Simulation summary

Q: What does GGA-PBEsol give for the band of the O-H stretch of hydrogen-bonded OH bonded to Si (the 2nd highest in wavenumber of 3 such; one mode per cell) at the reacting site after the step O-H* + Si(nPr)(OMe)3 → O-Si(OMe)3* + C3H8 on α-cristobalite SiO2(101) surface with 4.9 single silanol groups per nm² (1.6 nm² cell) (remark: not checked against measurements; the product may have lower forms)?
A: The out-of-plane IR intensity per cell is 200 km/mol.

Q: What does rev-vdW-DF2 give for the band of the Si-C stretch of CH3 bonded to Si (mixed with the symmetric Si-N stretch of NH bonded to two Si; one mode per cell) at the reacting site after the step N-H* + SiMe3Cl → N-SiMe3* + HCl on β-Si3N4(0001) with 6.0 NH2/nm² and 6.0 NH/nm² (1.5 nm² cell) (remark: not checked against measurements; the product may have lower forms; less sure, as it couples to atoms that were held)?
A: The out-of-plane IR intensity per cell is 4.0 km/mol.